First-principles data

formula; space group; theory; result
beta-VO(PO4); -; r2SCAN meta-GGA; "electron Frohlich coupling 4.55; hole Frohlich coupling 3.33; hole polaron binding 320 meV; mean longitudinal polar phonon 92 meV"
ordered Cd0.5Zn0.5Te; #160; r²SCAN+rVV10 and r²SCAN; "electron Frohlich coupling 0.279; electron polaron binding 6.3 meV; electron polaron mass 0.11 m_e; hole Frohlich coupling 0.587; hole polaron binding 13 meV; hole polaron mass 0.49 m_e"
Er3CuSnS7; #173; r2SCAN meta-GGA; "electron Frohlich coupling 1.34; electron polaron binding 43 meV; electron polaron mass 0.82 m_e; hole Frohlich coupling 1.62; hole polaron binding 52 meV; hole polaron mass 1.3 m_e"
MgZnSnF6; #149; r2SCAN meta-GGA; "electron Frohlich coupling 4.62; electron polaron binding 220 meV; electron polaron mass 2.0 m_e; hole Frohlich coupling 6.47; mean longitudinal polar phonon 44 meV"
ZnAlON; #29; r2SCAN meta-GGA; "electron Frohlich coupling 0.927; electron polaron binding 64 meV; electron polaron mass 0.33 m_e; mean longitudinal polar phonon 69 meV"
Ca4LuO(BO3)3; Cm; r2SCAN meta-GGA; "electron Frohlich coupling 2.84; electron polaron binding 180 meV; electron polaron mass 1.1 m_e; mean longitudinal polar phonon 61 meV"
double perovskite Sr2NdBiO6; -; r2SCAN meta-GGA; "electron Frohlich coupling 2.26; electron polaron binding 123 meV; electron polaron mass 0.85 m_e; mean longitudinal polar phonon 53 meV"
KLiBeF4; #173; r2SCAN meta-GGA; "electron Frohlich coupling 5.35; electron polaron binding 262 meV; electron polaron mass 3.1 m_e; mean longitudinal polar phonon 45 meV"